rev-vdW-DF2 gives PtF5 adsorbate on PtSi(011) with Si termination, indexed with axes b < a < c (remark: some starts fell apart, so it may be short-lived) a ΔE_ZPE upon adsorption of -0.01 eV, a q_Bader(ads) of -1.86 e, a Δφ on adsorption at 1.58 nm² per adsorbate of 1.16 eV and an upper end of the adsorbate's harmonic vibrational spectrum of 554 1/cm.